Computed values

At the vdW-DF-C09 level, Ni$_4$Co$_3$Fe (Immm) shows a density of states within about 0.2 eV of the Fermi level of 1.120 states/eV per atom, a spin polarisation near the Fermi level of -69.23 % and a largest spin moment on one atom of 2.566 μB.
According to DFT (PBEsol), strontium copper tungstate (Sr$_2$CuWO$_6$) (I4/m) has a formation energy of -2.30 eV per atom.
According to HSE06 hybrid DFT, Ag$_8$SbP$_2$ (C2/m) has a volume of 19.1 Å³ per atom.
According to DFT (PBEsol), Co$_4$Ag (I4/m) ((001)-plane biaxial strain: -1.5%) has an energy relative to the unstrained cell of 3.523 meV/atom and a mean in-plane stress, positive in tension of -3.261 GPa.
According to r2SCAN meta-GGA, Mn$_8$Pt (I4/mmm) has a volume of 11.0 Å³ per atom.
At the DFT-LDA level, IrRhSrGe$_2$ (I$\bar{4}$m2) ((110)-plane biaxial strain: +1.5%) shows a density of states within about 0.2 eV of the Fermi level of 0.278 states/eV per atom, an energy relative to the unstrained cell of 5.309 meV/atom and a mean in-plane stress, positive in tension of 3.272 GPa.
According to MACE-MPA-0 (machine-learned potential), Pt$_2$CoMo (P4/mmm) has an elastic constant C44 of 137.8 GPa, a Poisson's ratio (Hill average) of 0.289, a longitudinal speed of sound in a polycrystal of 5.204 km/s, a transverse speed of sound in a polycrystal of 2.833 km/s and an elastic Debye temperature of 386.9 K.
According to r2SCAN meta-GGA, BaMgZnGa2 (I-4m2) has a computed band gap of 0.00 eV.
At the PET-OMat-S (machine-learned potential) level, In$_4$BNAs$_4$ (R3m) shows an elastic constant C44 of 25.38 GPa, a Poisson's ratio (Hill average) of 0.315, a Vickers hardness (empirical estimate) of 3.898 GPa, a longitudinal speed of sound in a polycrystal of 4.156 km/s, a transverse speed of sound in a polycrystal of 2.158 km/s and an elastic Debye temperature of 251.1 K.
According to DFT (PBEsol), Al$_2$Co$_3$ (P4/mmm) ((001)-plane biaxial strain: +1.5%) has a strain normal to the (001) plane of -1.904 %.
At the HSE06 hybrid DFT level, Bi$_4$HgZnRb$_4$Cs$_4$ (C2/m) (under an applied pressure of 1 GPa) shows a mean electron effective mass of 0.24 electron masses.
At the HISS level, C$_{16}$H$_{24}$B$_2$P$_2$ (P$\bar{1}$) (under an applied pressure of 0.5 GPa) shows a mean electron effective mass of 2.01 electron masses.